Computed values

When orthorhombic Zr<sub>2</sub>CaTeO<sub>8</sub> [No. 65] ((001)-plane biaxial strain: -1.5%) is calculated with SevenNet-l3i5+D3(BJ) (machine-learned potential), the minimum optical phonon frequency ω<sub>min</sub> at the Γ point (imaginary modes negative) is 62.36 cm^-1.
When hexagonal CuAg intermetallic [No. 187] is calculated with PET-OMAD-S (machine-learned potential), the minimum optical phonon frequency ω<sub>min</sub> at the Γ point (imaginary modes negative) is 92.55 cm^-1.
We ran PBEsol on orthorhombic Ca<sub>2</sub>MgCo<sub>2</sub> intermetallic [No. 71] (using the Ca<sub>2</sub>MgRh<sub>2</sub> cell parameters) and found that its minimum optical phonon frequency ω<sub>min</sub> at the Γ point (imaginary modes negative) is 127.2 cm^-1.
We ran r2SCAN on cubic Mg<sub>3</sub>Cd intermetallic [No. 225] and found that its minimum optical phonon frequency ω<sub>min</sub> at the Γ point (imaginary modes negative) is 116.2 cm^-1.
When monoclinic zirconium cobalt silicide (Zr<sub>2</sub>CoSi<sub>2</sub>) [No. 12] (uniaxial strain ∥ [100]: -3%) is calculated with r2SCAN, the minimum optical phonon frequency ω<sub>min</sub> at the Γ point (imaginary modes negative) is 110.9 cm^-1.
When tetragonal vanadium niobium carbide (VNbC<sub>2</sub>) [No. 141] is calculated with PET-OMat-S (machine-learned potential), the minimum optical phonon frequency ω<sub>min</sub> at the Γ point (imaginary modes negative) is 155.6 cm^-1.
We ran r2SCAN on Cd4SSe3 [Pm] and found that its minimum optical phonon frequency ω<sub>min</sub> at the Γ point (imaginary modes negative) is 34.17 cm^-1.
When trigonal cerium oxyselenide (Ce<sub>2</sub>O<sub>2</sub>Se) [No. 164] is calculated with PBEsol, the minimum optical phonon frequency ω<sub>min</sub> at the Γ point (imaginary modes negative) is 108.8 cm^-1.
When orthorhombic magnesium zinc fluoride (MgZn<sub>3</sub>F<sub>8</sub>) [No. 71] is calculated with PBEsol, the minimum optical phonon frequency ω<sub>min</sub> at the Γ point (imaginary modes negative) is 68.37 cm^-1, the one-third of the trace of the high-frequency dielectric tensor is 2.449 and the orientationally averaged refractive index in the long-wavelength limit is 1.565.
We ran PBEsol on rhombohedral MgHg<sub>3</sub>Se<sub>2</sub>Te<sub>2</sub> [No. 160] and found that its minimum optical phonon frequency ω<sub>min</sub> at the Γ point (imaginary modes negative) is 16.84 cm^-1.
When Ca2Zn3CdSe2Te4 [C2] is calculated with r2SCAN, the minimum optical phonon frequency ω<sub>min</sub> at the Γ point (imaginary modes negative) is 33.95 cm^-1, the one-third of the trace of the high-frequency dielectric tensor is 6.097 and the orientationally averaged refractive index in the long-wavelength limit is 2.469.
We ran rVV10 on hexagonal LaFBr<sub>2</sub> [No. 194] (uniaxial strain ∥ [11-20]: +1.5%) and found that its minimum optical phonon frequency ω<sub>min</sub> at the Γ point (imaginary modes negative) is 20.75 cm^-1.